Computed values

| crystal | case | method | remark | result |
|---|---|---|---|---|
| aluminum arsenide | Se-for-As substitution (Se_As), charge +1, no free-carrier scattering, 1e20 defects/cm³ | r²SCAN + T-matrix and Boltzmann transport | this method missed its lab check on dopants that give free carriers; the defect's scattering is probably a little low; the change in the bonds probably reaches beyond the atoms calculated | relative reduction in κ_ph (300 K) 13 %; defect contribution to the thermal resistivity at 300 K 1.4 m K/kW |
| bare Rh(111) | O atom (in CO; bonded to C) of the adsorbed product of the step CoCp(CO)2 → Co(C5H5)(CO)* + CO*, coverage 1.01 per nm² | r²SCAN on r²SCAN+rVV10 geometries | the product may have lower forms | O Bader charge (ground state) -1.13 e; final-state partial charge on O from Bader analysis, including the charge of the core hole -0.74 e; Bader electron gain ΔN of the adsorbate in response to core ionization (overestimates the transferred charge) 0.90 |
| amorphous In-Ga-Zn oxide (In:Ga:Zn = 1:2:1) | O atom (bonded to 2 In and 1 Ga; 2.49 Å from the defect) at an O vacancy holding one H (charge -1; as H on metal; the missing O was bonded to 1 In and 2 Ga; nearest metals Ga at 1.9 Å, In at 2.5 Å, Ga at 2.7 Å, In at 3.0 Å and In at 3.6 Å) | LAK on r²SCAN geometries | such values missed their lab check; a learned potential made the glass; metals trap two of the electrons, and in HSE06 such forms are almost never as stable as charge +1; includes a lasting rearrangement of the glass | ¹⁷O QCC (C_Q) 6.33 MHz |
| gaseous TaH5 | name: tantalum pentahydride | ωB97X-D3(BJ) | - | charge on the Ta atom from Hirshfeld population analysis (HPA) 0.63 e; least positive Hirshfeld charge at a single H center -0.15 e; highest net charge on an individual hydrogen atom from Hirshfeld population analysis -0.12 e |